monoclinic HfO2 [P21/c, #14], nearest-neighbor Al_Hf–La_Hf pair / hybrid DFT (HSE06) / pairing energy for (Al_Hf-La_Hf)^2- from Al_Hf^- + La_Hf^- (positive if bound) 0.42 eV
Si, nearest-neighbor C_Si–V_Si pair / hybrid DFT (HSE06) / pairing energy for (C_Si-V_Si)^+ from C_Si^0 + V_Si^+ (positive if bound) 0.43 eV / pairing energy for (C_Si-V_Si)^0 from C_Si^0 + V_Si^0 (positive if bound) 0.37 eV / pairing energy for (C_Si-V_Si)^- from C_Si^0 + V_Si^- (positive if bound) 0.49 eV
alpha-quartz SiO2, nearest-neighbor Hf_Si–Mg_Si pair / DFT (r2SCAN) / pairing energy for (Hf_Si-Mg_Si)^- from Hf_Si^0 + Mg_Si^- (positive if bound) 0.33 eV / pairing energy for (Hf_Si-Mg_Si)^2- from Hf_Si^0 + Mg_Si^2- (positive if bound) -0.03 eV
alpha-Al2O3 [R-3c], Mg on Al's site next to interstitial Cu / PBE0 (remark: Mg_Al–Cu_i(+2) can rearrange into a lower defect; Mg_Al–Cu_i can rearrange into a lower defect) / pairing energy for (Mg_Al-Cu_i)^2+ from Mg_Al^- + Cu_i^3+ (positive if bound) 1.58 eV